tetragonal AlRh₆V (P4/mmm), neutral Al-on-vanadium antisite defect (Al_V), 32-atom cell by HSE12s → density of states within about 0.4 eV of the Fermi level 0.495 states/eV per atom
(001) triclinic GaSr₃Zn₃ surface (P1̄), 14.6 Å film by MS0 (remark: doubtful: the cell's symmetry or starting geometry may have kept it from a lower structure) → work function 3.37 eV
(001) monoclinic Al₃Pt₂Sr₂ surface (C2/m), 6.5 Å film by GGA-PBEsol → work function 3.63 eV
orthorhombic AlNi₂ (Pnma) by PET-OMat-S (machine-learned potential) → shear modulus (Hill average) 69.85 GPa, Young's modulus (Hill average) 184.7 GPa, Poisson's ratio (Hill average) 0.322, longitudinal speed of sound in a polycrystal 6.189 km/s, transverse speed of sound in a polycrystal 3.171 km/s, elastic Debye temperature 468.4 K